r2SCAN-D4//ωB97X-D3(BJ) gives the gas-phase dissociative electron attachment e⁻ + NEt2 → CH3CH2NCH2 + CH3⁻ (parent molecule: diethylaminyl radical) (remark: not checked against measurements) a reaction threshold energy from thermochemistry at 0 K of 1.19 eV.
r2SCAN + T-matrix and Boltzmann transport gives a fluorine atom occupying a phosphorus lattice site in zincblende boron phosphide (F-43m, No. 216) (charge state +1, 1 unpaired electron, off-center F, free-carrier scattering neglected) (remark: this method missed its lab check on dopants that give free carriers; leaves out scattering by the defect's spin or reorientation; rough, as it's largely extrapolated to long waves) a phonon thermal conductivity at room temperature and a defect density of 1 × 10²¹ cm⁻³ of 42.3 W/(m·K).